DFT results

According to PBEsol, Y3Mn2In3 (space group P-62m) has a formation energy of -0.17 eV/atom.
At the DD-r²SCANH level, trirutile LiNbWO6 shows a theoretical bandgap of 4.44 eV.
At the optB88-vdW level, MgSc2SnN4 (space group Pmm2) shows a hole effective mass (harmonic mean over directions) of 0.307 mₑ.
According to rVV10, YAgSe2 (space group R-3m, No. 166) has a c33 of 71.29 GPa, a c44 of 7.43 GPa, a Hill-averaged Poisson ratio of 0.378, an isotropic aggregate VP of 3.691 km/s, a polycrystalline transverse sound velocity of 1.636 km/s and a θD from the mean sound velocity of 188.6 K.